{"compound": "Ge-O bond breaking by F⁻(aq) in GeO2 modeled as a Ge(OH)3-OGe(OH)3 cluster", "system": "with 1 more explicit water and 1 M etchant, adduct-forming associative path", "method": "ωB97M-V/C-PCM//B3LYP-D4", "remark": "this method missed its lab check; the change with temperature is unreliable; with so few waters the barrier may be far off", "log10 k (Eyring, per bond, k in s⁻¹, 80 °C, 1 M etchant)": 3.5}
{"compound": "amorphous In-Ga-Zn oxide (In:Ga:Zn = 3:1:1)", "system": "O atom (bonded to 2 Ga; to 2 In and 1 Ga without the defect; 3.73 Å from the defect) at interstitial H (charge -1; as a hydroxyl; nearest metals Zn at 2.4 Å, Zn at 2.7 Å, In at 2.7 Å, In at 2.9 Å and In at 2.9 Å)", "method": "r2SCAN", "remark": "not checked against measurements; a learned potential made the glass; metals trap two of the electrons, and in HSE06 such forms are almost never as stable as charge +1; includes a lasting rearrangement of the glass; without the cell's charged background, about 0.2 eV higher per unit of positive charge; with the core hole its sign may differ", "initial-state O 1s core-level shift (CLS) from the mean O binding energy in the defect-free film [eV]": -0.51, "O 1s BE shift (initial state only, same atom, defective minus pristine) [eV]": -0.73}
{"compound": "Mg-doped antipolar orthorhombic Pbca Hf0.5Zr0.5O2 with 3.12% Mg on the cation sites and 1.56% charge-compensating O vacancies on the O sites", "system": "in-plane cell vectors of the polar phase's (001) plane scaled by +1% biaxial strain, own orientation of lowest energy, one special quasi-random Zr16Hf15MgO63 cell", "method": "LDA", "remark": "not checked against measurements", "smallest pseudocubic lattice constant [Å]": 4.935, "intermediate pseudocubic lattice parameter [Å]": 5.046, "longest pseudocubic lattice parameter [Å]": 5.240}
{"compound": "amorphous oxide with a metal composition of In:Ga:Zn = 1:3:2", "system": "Ga atom (bonded to 4 O; 3.67 Å from the defect) at an O vacancy with one H 3.8 Å away (charge -1; as H on metal; the missing O was bonded to 3 Ga; the metals nearest to the vacant site are Ga at 1.4 Å, In at 2.1 Å, Zn at 2.4 Å, Ga at 3.3 Å and Ga at 3.4 Å)", "method": "HSE06 on r2SCAN geometries", "remark": "such values missed their lab check; a learned potential made the glass; metals trap two of the electrons, and in HSE06 such forms are almost never as stable as charge +1", "gallium-71 quadrupolar coupling C_Q [MHz]": -18.3}